| Formula | Space group | System | Functional | Remark | Result |
|---|---|---|---|---|---|
| cubic LaScAgGa | F-43m, no. 216 | (110) surface, thickness t = 7.6 Å | DFT-PBEsol | - | electronic DOS in a window of about ±0.2 eV centered on the Fermi energy 1.069 states/eV per atom |
| ordered Ta2Ge0.5Si0.5 | - | (101)-oriented film, with a thickness of about 8 Å | BEEF-vdW | - | electronic DOS in a window of about ±0.2 eV centered on the Fermi energy 0.817 states/eV per atom |
| TaNb2 | I4/mmm | (001) surface, 14.8 Å film | MS-PBEl | - | electronic DOS in a window of about ±0.2 eV centered on the Fermi energy 1.084 states/eV per atom |
| hexagonal NiPo | P6_3/mmc, no. 194 | (10-10) surface, thickness t = 10.8 Å | v2-sregTM | - | electronic DOS in a window of about ±0.2 eV centered on the Fermi energy 0.596 states/eV per atom |
| AuAg | Pmma | (100) surface, 11.9 Å film | v2-sregTM | - | electronic DOS in a window of about ±0.2 eV centered on the Fermi energy 0.300 states/eV per atom |
| tetragonal V3Mo2Rh | P4/mmm, no. 123 | - | BEEF-vdW | - | electronic DOS in a window of about ±0.2 eV centered on the Fermi energy 0.860 states/eV per atom |
| BaCuGe3 | - | (100) film, about 9 Å thick (on the ordered crystal's own axes) | DFT (LDA) | doubtful | electronic DOS in a window of about ±0.2 eV centered on the Fermi energy 0.301 states/eV per atom |
| MgY2Cu2 | P4/mbm | (100) surface, 7.6 Å film | hybrid DFT (HSE06) | doubtful | electronic DOS in a window of about ±0.2 eV centered on the Fermi energy 0.642 states/eV per atom |
| cubic MgHfIr2 | Fm-3m, no. 225 | (110) surface, thickness t = 4.5 Å | MS1 | doubtful | electronic DOS in a window of about ±0.2 eV centered on the Fermi energy 0.390 states/eV per atom |
| MgAg3Ga3 | - | (10-11)-oriented film, approximately 13 Å thick, indexed in the ordered unit cell, with Zn on the outermost Ag sites | SOGGA | doubtful | electronic DOS in a window of about ±0.2 eV centered on the Fermi energy 0.353 states/eV per atom |
| orthorhombic La2AlSi | Pmc2_1, no. 26 | (010) surface, thickness t = 18.2 Å | hybrid DFT (HSE06) | - | electronic DOS in a window of about ±0.2 eV centered on the Fermi energy 0.815 states/eV per atom |
| monoclinic NiSn6Bi | C2/m, no. 12 | (110) surface, thickness t = 10.3 Å | DFT (r2SCAN) | - | electronic DOS in a window of about ±0.2 eV centered on the Fermi energy 0.436 states/eV per atom |
| rhombohedral Ni2CuAl5 | R3m, no. 160 | (11-20) surface, thickness t = 5.6 Å | OFR2 | doubtful | electronic DOS in a window of about ±0.2 eV centered on the Fermi energy 0.526 states/eV per atom |
| Sc4FeGa | C2/c | (010) surface, 11.5 Å film | DFT (r2SCAN) | - | electronic DOS in a window of about ±0.2 eV centered on the Fermi energy 0.878 states/eV per atom |
| tetragonal Zr4Al | I4/m, no. 87 | (110) surface, thickness t = 9.9 Å | DFT-PBEsol | - | electronic DOS in a window of about ±0.2 eV centered on the Fermi energy 1.303 states/eV per atom |
| hexagonal IrAl2 | P-62m, no. 189 | - | DFT (r2SCAN) | - | electronic DOS in a window of about ±0.2 eV centered on the Fermi energy 0.219 states/eV per atom |
| tetragonal Ti3FeIr2 | P4/mmm, no. 123 | (110) surface, thickness t = 6.2 Å | DFT-PBEsol | - | electronic DOS in a window of about ±0.2 eV centered on the Fermi energy 0.778 states/eV per atom; spin polarization P close to the Fermi level -7.29 %; max. atomic spin moment ms 1.514 μB |
| orthorhombic W2NiB2 | Immm, no. 71 | - | DFT (r2SCAN) | - | electronic DOS in a window of about ±0.2 eV centered on the Fermi energy 0.287 states/eV per atom |
| Y2PdGa | Fm-3m | - | hybrid DFT (HSE06) | - | electronic DOS in a window of about ±0.2 eV centered on the Fermi energy 0.531 states/eV per atom; average vF 5.600 10⁵ m/s |
| La5Ag4Cu | P4/mmm | (110) surface, 7.8 Å film | hybrid DFT (HSE06) | - | electronic DOS in a window of about ±0.2 eV centered on the Fermi energy 0.789 states/eV per atom |
| orthorhombic Ca2YAu3 | Cmmm, no. 65 | (010) surface, thickness t = 22.8 Å | v2-sregTM | - | electronic DOS in a window of about ±0.2 eV centered on the Fermi energy 0.655 states/eV per atom |
| Y4Co4Ga | C2/m | (010) surface, 6.0 Å film | DFT-PBEsol | - | electronic DOS in a window of about ±0.2 eV centered on the Fermi energy 1.099 states/eV per atom; spin polarization P close to the Fermi level -28.41 %; max. atomic spin moment ms 0.926 μB |
| monoclinic ZrTaC | C2/m, no. 12 | (110) surface, thickness t = 6.1 Å | AM05 | - | electronic DOS in a window of about ±0.2 eV centered on the Fermi energy 0.960 states/eV per atom |
| orthorhombic Mg2Au3Ag3 | Immm, no. 71 | (010) surface, thickness t = 9.6 Å | DFT (r2SCAN) | doubtful | electronic DOS in a window of about ±0.2 eV centered on the Fermi energy 0.294 states/eV per atom |
| orthorhombic Ta2CN | Cmc2_1, no. 36 | (110) surface, thickness t = 12.4 Å | vdW-DF3-opt2 | - | electronic DOS in a window of about ±0.2 eV centered on the Fermi energy 0.476 states/eV per atom |
| tetragonal LaIrGeN | P4/nmm, no. 129 | - | hybrid DFT (HSE06) | - | electronic DOS in a window of about ±0.2 eV centered on the Fermi energy 0.212 states/eV per atom |
| monoclinic Ag4Cu3 | C2/m, no. 12 | (001) surface, thickness t = 15.1 Å | HISS | - | electronic DOS in a window of about ±0.2 eV centered on the Fermi energy 0.224 states/eV per atom |
| tetragonal Sr2AgGa | P4/mmm, no. 123 | (110) surface, thickness t = 10.8 Å | AM05 | doubtful | electronic DOS in a window of about ±0.2 eV centered on the Fermi energy 0.644 states/eV per atom |
| rhombohedral Mg4Pt3 | R-3m, no. 166 | - | hybrid DFT (HSE06) | - | electronic DOS in a window of about ±0.2 eV centered on the Fermi energy 0.280 states/eV per atom |
| tetragonal Ga2Al | P4/mmm, no. 123 | (001) surface, thickness t = 6.1 Å | PBEsol+SOC | - | electronic DOS in a window of about ±0.2 eV centered on the Fermi energy 0.447 states/eV per atom |
| Ni5GaSe2 | I4/mmm | - | optB86b-vdW | - | electronic DOS in a window of about ±0.2 eV centered on the Fermi energy 0.543 states/eV per atom |
| orthorhombic GaAlNAs | Pmn2_1, no. 31 | - | r2SCAN+D4 | - | electronic DOS in a window of about ±0.2 eV centered on the Fermi energy 0.049 states/eV per atom |